Calculated properties

Sc3HfAl2Rh6 intermetallic [Immm] by BLYP (remark: doubtful: it includes the strain energy of another functional's geometry) → energy relative to the composition-weighted average of ScHfRh2 and ScAlRh2 in their Fm-3m forms 10.02 meV/atom
Cs2MoF5 (cesium molybdenum fluoride) [P4/mmm] by HSE06 hybrid DFT (remark: not the ground state; without LO-TO splitting) → maximum zone-center phonon frequency (no LO-TO splitting) 507 cm-1